| Crystal | System | Theory | Remark | Initial-state O 1s core-level shift (CLS) from the mean O binding energy in the defect-free film [eV] | Initial-state oxygen 1s core-electron binding energy minus that of the same atom without the defect [eV] |
|---|---|---|---|---|---|
| low-density a-InGaZnO₄ (ρ = 5.24 g/cm³) | O atom (bonded to 1 In, 1 Ga and 1 Zn; 3.63 Å from the defect) at an O vacancy (charge 0; the missing O was bonded to 2 In and 2 Zn; nearest metals In at 1.8 Å, In at 2.2 Å, Zn at 2.5 Å and Zn at 2.6 Å) | r2SCAN | not checked against measurements; a learned potential made the glass; with the core hole its sign may differ | 0.48 | -0.15 |